{"compound": "EuPO4", "space_group": "P21/c", "method": "r2SCAN0", "spin moment of Eu [μB]": 5.93}
{"compound": "tetragonal europium orthovanadate", "space_group": "I41/amd, tetragonal", "method": "GGA-PBE", "spin moment of Eu [μB]": 6.03}
{"compound": "skutterudite EuOs4Sb12", "method": "r2SCANh", "spin moment of Eu [μB]": 6.94, "spin moment of Os [μB]": 0.00}
{"compound": "Eu1 Ge1 K1 S4", "space_group": "P21, monoclinic", "method": "revPBE", "spin moment of Eu [μB]": 6.41}
{"compound": "Cd2 Eu1 P2", "space_group": "P-3m1, trigonal", "method": "r2SCAN+D4", "spin moment of Eu [μB]": 6.83}